Calculations on an N atom (in Cl2H3HfN2; bonded to 2 H, N and Hf) of the adsorbed product of the step O-HfCl3* + N2H4 → O-HfCl2(NHNH2)* + HCl (earlier: HfCl4 binds at O-H and loses Cl as HCl) on hydroxylated α-cristobalite SiO2(101) (single silanols, 4.9 OH/nm²) (coverage 0.61 per nm²) with r²SCAN ΔSCF on r²SCAN+rVV10 geometries (remark: not checked against measurements; the product may have lower forms) yield a N 1s binding energy minus that of N bonded to 2 H and N in gaseous N2H4 of 0.69 eV, a N 1s chemical shift in the initial-state approximation, referenced to nitrogen bonded to 2 H and one N in the free N2H4 molecule of 2.18 eV and a relaxation contribution to the N 1s chemical shift, referenced to nitrogen bonded to 2 H and one N in the free N2H4 molecule of -1.49 eV.
Calculations on As_i in c-boron nitride with r²SCAN with HSE06 band edges (remark: a lower state may be missing; not converged with the cell's size; the host's gap may be too narrow; the guest may have taken a host atom's site) yield a transition level ε(+1/0) measured from the VBM of 3.00 eV, a transition level ε(+1/0) measured down from the CBM of 2.79 eV, a transition level ε(0/-1) measured from the VBM of 3.31 eV and a transition level ε(0/-1) measured down from the CBM of 2.48 eV.
Calculations on an isolated system of one neutral phosphorus atom and one neutral tungsten atom (lowest electronic state found, classical scattering by the repulsive part of the potential, P striking W at rest, by laboratory energy) with scalar-relativistic r²SCAN (remark: not checked against measurements) yield a nuclear contribution to the stopping cross section at 117 eV of 115 eV Å², a nuclear contribution to the stopping cross section at 351 eV of 213 eV Å², a nuclear contribution to the stopping cross section at 1168 eV of 372 eV Å² and a nuclear contribution to the stopping cross section at 3505 eV of 572 eV Å².
Calculations on the gas-phase dissociation FeCp(SiH3)(CO)2⁺ → FeCp(SiH3)(CO)⁺ (rearranged) + CO with ωB97M-V//ωB97X-D3(BJ) (remark: not checked against measurements; the double hybrid and the other functionals disagree; a ground state's spin is unsure) yield a 0 K dissociation energy of 1.06 eV.